{"compound": "ordered Hf0.5Zr0.5N", "space_group": "No. 12", "system": "+1% [100] uniaxial strain", "method": "PBE", "electronic density of states near the Fermi level (within about 0.4 eV) [states/eV per atom]": 0.320, "E(ε) − E(0) [meV/atom]": 1.147, "longitudinal stress in uniaxial tension (+) or compression (−) [GPa]": 3.226}
{"compound": "tantalum tungsten rhenium sulfide (TaW2ReS8)", "space_group": "No. 25", "method": "r2SCAN+rVV10", "electronic density of states near the Fermi level (within about 0.4 eV) [states/eV per atom]": 0.329}